compound; system; theory; remark; ¹⁷O quadrupolar coupling constant C_Q [MHz]; ηQ
a-InGaZnO₄; "O atom (neighbours Ga at 2.05 Å (which has 6 O), In at 2.11 Å (6 O), In at 2.15 Å (3 O), In at 2.25 Å (5 O); 2.14 Å from the defect) at an O vacancy (charge 0; the missing O was bonded to 3 In and 1 Ga; nearest metals In at 1.7 Å, In at 2.2 Å, Ga at 2.2 Å, In at 2.3 Å and Ga at 3.5 Å)"; r²SCAN; "such values missed their lab check; a learned potential made the glass; it may ionize in a larger cell"; 0.99; 0.30